Calculated properties

Calculations on a vacancy of Hf next to interstitial H in monoclinic HfO2 [P21/c] (in its lowest form at each charge) with HSE (remark: not checked against measurements) yield an ε(-/3-) − Ev of 1.79 eV, a pressure derivative of the (-1/-3) level position above the valence-band maximum of 17 meV/GPa and a pressure coefficient of the (-1/-3) transition level relative to the conduction band, as depth below the CBM of -17 meV/GPa. With HSE, we obtain for substitutional Cu (Cu_Si) in Si (elemental silicon) (in its lowest form at each charge) (remark: the spin is unsure) an ε(0/-) − Ev of 0.46 eV, a pressure derivative of the (0/-1) level position above the valence-band maximum of -5 meV/GPa and a pressure coefficient of the (0/-1) transition level relative to the conduction band, as depth below the CBM of -13 meV/GPa. When Si (Fd-3m) is measured, the defect level above the valence band is 0.4 eV (for Cu, acceptor). With DD-PBE0 on r2SCAN geometries, we obtain for an extra Ga atom in amorphous SiBCN with 8% H (mean over cells' lowest sites) (remark: not checked against measurements; the glass is a bond-switching model; the guest binds to a flaw of the glass in some cells; a charge between them is left out, as it didn't stay on the guest) an ε(3+/+) − Ev of 1.07 eV. With DD-RSH-CAM, we obtain for Pd substituting for Zr (Pd_Zr) in monoclinic zirconium(IV) oxide (remark: less sure for a partly filled d or f shell) an ε(0/-) − Ev of 2.56 eV, an Ec − ε(0/-) of 3.73 eV, an ε(-/2-) − Ev of 2.92 eV, an Ec − ε(-/2-) of 3.36 eV, an ε(2-/3-) − Ev of 4.67 eV and an Ec − ε(2-/3-) of 1.62 eV. Calculations on an interstitial O atom (Oᵢ) in tetragonal magnesium difluoride with r2SCAN with HSE06 band edges (remark: a lower state may be missing; the guest may have taken a host atom's site; the host's gap may be too narrow) yield an ε(-/2-) − Ev of 5.83 eV and an Ec − ε(-/2-) of 3.63 eV. Calculations on Y on La's site in hexagonal La2O3 [P-3m1] (in its lowest form at each charge) with HSEsol (remark: not checked against measurements) yield an ε(0/-) − Ev of 5.15 eV, a pressure derivative of the (0/-1) level position above the valence-band maximum of 16 meV/GPa and a pressure coefficient of the (0/-1) transition level relative to the conduction band, as depth below the CBM of -15 meV/GPa. Calculations on Ge substituting for Hf (Ge_Hf) in HfZrO₄ (hafnium zirconate) [Cmmm, No. 65] with DD-RSH-CAM yield an ε(+/0) − Ev of 1.48 eV, an Ec − ε(+/0) of 4.97 eV, an ε(0/2-) − Ev of 4.74 eV and an Ec − ε(0/2-) of 1.71 eV. Calculations on Zr substituting for Al (Zr_Al) in AlN (aluminium nitride) (in its lowest form at each charge) with r²SCAN (remark: not checked against measurements) yield an ε(0/-) − Ev of 4.64 eV, a pressure derivative of the (0/-1) level position above the valence-band maximum of 8 meV/GPa and a pressure coefficient of the (0/-1) transition level relative to the conduction band, as depth below the CBM of 34 meV/GPa. Calculations on Sc on C's site in 3C-SiC [F-43m] with r2SCAN with HSE06 band edges (remark: less sure for a partly filled d or f shell; this method missed its lab check) yield an ε(2+/+) − Ev of 1.14 eV and an Ec − ε(2+/+) of 1.08 eV. With HSE, we obtain for interstitial Si in alpha-quartz SiO2 [P3221] (in its lowest form at each charge) (remark: a doubtful state; not checked against measurements) an ε(2+/+) − Ev of 3.82 eV. Calculations on Ta substituting for Si (Ta_Si) in beta-trisilicon tetranitride (net spin 1 μB at charge 0 and 0 μB at charge -1) with r²SCAN (remark: the spin is unsure; this method missed its lab check) yield an ε(0/-) − Ev of 3.68 eV and an Ec − ε(0/-) of 1.30 eV. Calculations on interstitial O in amorphous In-Ga oxide (In:Ga = 3:1) (at a site where it rests at charge 0 as a peroxide ion, with O bonded to In at 2.16 Å, In at 2.25 Å, In at 2.45 Å, and O bonded to Ga at 2.01 Å, In at 2.10 Å) with HSE (remark: a learned potential made the glass; not checked against measurements, and a related check on crystals missed; one site in one model) yield an ε(0/2-) − Ev of 1.73 eV. Calculations on Mo substituting for Li (Mo_Li) in trigonal lithium metaniobate with r2SCAN with HSE06 band edges (remark: less sure for a partly filled d or f shell; an unsure finite-size correction; a charge may not be stable; the host's gap is unsure) yield an ε(4+/3+) − Ev of 3.00 eV and an Ec − ε(4+/3+) of 2.04 eV. With HSE, we obtain for Pt substituting for Al (Pt_Al) in alpha-aluminum(III) oxide [R3̄c, No. 167] (remark: spin-orbit coupling matters here, and is left out; less sure for a partly filled d or f shell; a charge may not be stable; the host's gap may be too narrow) an ε(-/2-) − Ev of 6.09 eV, an Ec − ε(-/2-) of 2.02 eV, an ε(2-/3-) − Ev of 6.12 eV and an Ec − ε(2-/3-) of 1.99 eV. Calculations on Fe_Mo + H adatom pair in a suspended 2H-MoS₂ monolayer with HSE (remark: such values missed their lab check) yield an ε(2+/+) − Ev of -0.41 eV, an Ec − ε(2+/+) of 2.63 eV, a (+2/+1) charge transition level relative to the vacuum level of -6.79 eV, an ε(+/0) − Ev of 0.40 eV, an Ec − ε(+/0) of 1.82 eV and a (+1/0) charge transition level relative to the vacuum level of -5.97 eV. Calculations on In substituting for Al (In_Al) in ScAl₇N₈ [Cm, No. 8] (an ordered alloy, on the 2a site with 4 N neighbours at a mean 1.91 Å) with DD-RSH-CAM (remark: a charge may not be stable) yield an ε(0/-) − Ev of 5.71 eV, an Ec − ε(0/-) of 0.30 eV, an ε(-/2-) − Ev of 5.79 eV and an Ec − ε(-/2-) of 0.22 eV. Calculations on Hf on Zn's site in ZnTe [F-43m] with r2SCAN+rVV10 with HSE06 band edges (remark: spin-orbit coupling matters here, and is left out; less sure for a partly filled d or f shell; a charge may not be stable) yield an ε(0/-) − Ev of 2.08 eV, an Ec − ε(0/-) of 0.24 eV, an ε(-/2-) − Ev of 2.17 eV and an Ec − ε(-/2-) of 0.16 eV. With r2SCAN+rVV10, we obtain for Al substituting for N in free-standing single-layer h-BN (remark: the same atoms are lower as another defect; such values missed their lab check) an ε(+/0) − Ev of 0.97 eV, a (+1/0) charge transition level relative to the vacuum level of -5.07 eV, an ε(0/-) − Ev of 3.77 eV and a (0/-1) charge transition level relative to the vacuum level of -2.27 eV. With r2SCAN with HSE06 band edges, we obtain for Ir substituting for Si (Ir_Si) in GeSi₃ [P4̄m2, No. 115] (an ordered alloy, on the 1c site with 4 Si neighbours at a mean 2.36 Å) (remark: spin-orbit coupling matters here, and is left out; less sure for a partly filled d or f shell; this method missed its lab check) an ε(+/0) − Ev of 0.52 eV and an Ec − ε(+/0) of 0.41 eV. With HSE, we obtain for oxygen interstitial (O_i) in amorphous Ga₂O₃ (at a site where it rests at charge 0 as a peroxide ion, with O bonded to Ga at 2.07 Å, Ga at 2.08 Å, and O bonded to Ga at 1.92 Å, Ga at 1.96 Å) (remark: a learned potential made the glass; not checked against measurements, and a related check on crystals missed; one site in one model) an ε(0/2-) − Ev of 1.96 eV. Calculations on one excess In atom in hydrogenated a-SiN at 20 at.% H (mean over cells' lowest sites) with HSE06 on r2SCAN geometries (remark: not checked against measurements; the glass is a bond-switching model; the guest binds to a flaw of the glass in some cells) yield an ε(3+/+) − Ev of 0.90 eV and an ε(+/0) − Ev of 3.33 eV. With HSE, we obtain for Te-site Se in free-standing 2H-MoTe₂ single layer (remark: the defect holds the carrier little better than the perfect sheet does; such values missed their lab check) an ε(0/-) − Ev of 1.65 eV, an Ec − ε(0/-) of -0.08 eV and a (0/-1) charge transition level relative to the vacuum level of -3.57 eV. Calculations on Si interstitial impurity inside a free-standing trigonal-prismatic (2H) WS₂ monolayer with rev-vdW-DF2 (remark: the same atoms are lower as another defect; such values missed their lab check) yield an ε(+/0) − Ev of 0.33 eV, an Ec − ε(+/0) of 1.54 eV, a (+1/0) charge transition level relative to the vacuum level of -5.60 eV, an ε(0/-) − Ev of 1.77 eV, an Ec − ε(0/-) of 0.09 eV and a (0/-1) charge transition level relative to the vacuum level of -4.16 eV. Calculations on N_O in amorphous In-Ga-Zn-O (In:Ga:Zn = 2:3:1) (at an O site originally bonded to Ga at 1.83 Å, Ga at 1.87 Å, In at 2.16 Å) with HSE (remark: a learned potential made the glass; not checked against measurements, and a related check on crystals missed; one site in one model) yield an ε(+/-) − Ev of 1.38 eV. With G0W0 from r2SCAN + r2SCAN relaxation energies, we obtain for an interstitial Mo atom (Moᵢ) in Si₂ON₂ (disilicon dinitride oxide) [Cmc2₁, No. 36] (remark: a lower state may be missing; less sure for a partly filled d or f shell; a charge may not be stable; the host's gap may be too narrow; not converged with the cell's size; not checked against measurements) an ε(-/2-) − Ev of 6.17 eV. Calculations on Ge substituting for Ba (Ge_Ba) in rhombohedral barium metatitanate with HSE (remark: the host's gap is unsure) yield an ε(2+/0) − Ev of 1.91 eV and an Ec − ε(2+/0) of 2.38 eV. With rev-vdW-DF2, we obtain for Ir on Pd's site in free-standing monolayer PdS2 (pentagonal) (remark: such values missed their lab check) an ε(+/0) − Ev of -0.30 eV, an Ec − ε(+/0) of 1.60 eV, a (+1/0) charge transition level relative to the vacuum level of -6.08 eV, an ε(0/-) − Ev of 0.98 eV, an Ec − ε(0/-) of 0.32 eV and a (0/-1) charge transition level relative to the vacuum level of -4.80 eV. With PBEsol on r2SCAN geometries, we obtain for an extra Zn atom in porous organosilicate glass (SiCOH) with two methyl groups to three Si (mean over cells' lowest sites) (remark: not checked against measurements; the glass is a bond-switching model) an ε(2+/0) − Ev of 1.78 eV. Calculations on C substituting for Sb (C_Sb) in tellurantimony (diantimony tritelluride) with HSE (remark: an unsure finite-size correction; spin-orbit coupling matters here, and is left out; a charge may not be stable; this method missed its lab check) yield an ε(+/0) − Ev of 0.12 eV, an Ec − ε(+/0) of 0.31 eV, an ε(0/-) − Ev of 0.25 eV and an Ec − ε(0/-) of 0.18 eV. With rev-vdW-DF2, we obtain for S adatom on freestanding monolayer 1T-ZrS₂ (remark: one charge is never the lowest in HSE06 (negative U); such values missed their lab check) an ε(2+/+) − Ev of -0.11 eV, an Ec − ε(2+/+) of 1.25 eV, a (+2/+1) charge transition level relative to the vacuum level of -6.71 eV, an ε(+/0) − Ev of -0.27 eV, an Ec − ε(+/0) of 1.41 eV and a (+1/0) charge transition level relative to the vacuum level of -6.87 eV. With HSE, we obtain for an interstitial Al atom (Alᵢ) in zircon-type hafnium(IV) silicate (remark: a lower state may be missing; the guest may have taken a host atom's site; the carriers may be the host's own; a charge may not be stable; the host's gap may be too narrow; this method missed its lab check) an ε(-/3-) − Ev of 6.60 eV and an Ec − ε(-/3-) of 0.61 eV. Calculations on substitutional V at the W site in freestanding monolayer 2H-WSe₂ under 2% biaxial tensile strain with r2SCAN+rVV10 (remark: depends on the cell's size; such values missed their lab check) yield an ε(+/0) − Ev of -0.20 eV, an Ec − ε(+/0) of 1.65 eV and a (+1/0) charge transition level relative to the vacuum level of -5.64 eV.